First-principles data

1. LaCo2GeP (I4mm): DFT (r2SCAN) saturation magnetization 0.25 T, spin polarization at E_F -10 %
2. La3Zn8Al3 (Immm): DFT (r2SCAN) stiffness coefficient c11 145 GPa, stiffness coefficient c12 59.1 GPa, stiffness coefficient c13 28.5 GPa, stiffness coefficient c22 95.8 GPa, stiffness coefficient c23 60.6 GPa, stiffness coefficient c33 121 GPa
3. BeP2N4 (R-3): DFT (r2SCAN) DOS effective mass m_d* of the conduction band 1.1 m₀, effective density of states in the conduction band at 300 K 3e+19 cm⁻³, energy separation between the two lowest conduction bands 0.28 eV, hole mass 1.1 m₀, valence-band density-of-states effective mass 1.8 m₀, effective DOS N_v (T = 300 K) 6e+19 cm⁻³
4. Rh4GaAs (Pmc21): DFT (r2SCAN) (ρλ)_max (worst transport axis) 19.0 ×10⁻¹⁶ Ω m²
5. Fr2RaP2O6 (R-3m): r2SCAN shifted to the HSE06 gap direct optical absorption onset E_onset at 1 μm⁻¹ 5.97 eV, computed optical absorption onset relative to E_g 0.60 eV, direct optical absorption onset E_onset at 10 μm⁻¹ 6.78 eV, direct optical absorption coefficient α at λ = 589 nm 0.00 per μm, theoretical maximum power conversion efficiency of a 0.5 μm thick solar cell from direct absorption 0.0 %
6. Ca8N4S (F-43m): DFT (r2SCAN) atomic volume 22.4 Å³/atom
7. Ba2Sr4Ca (C2/m): DFT (r2SCAN) d ln M/d ln V 0.14, bulk modulus 10.2 GPa
8. NiCrTe4 (C2/m): r2SCAN+rVV10 N(E_F) 0.37 per eV per atom